{"formula": "MgZnSe2", "sg": "Pmc21", "xc": "r2SCAN meta-GGA", "⟨ε_static⟩": 7.9, "mean polar optical phonon energy [meV]": 35, "average phonon energy [meV]": 22}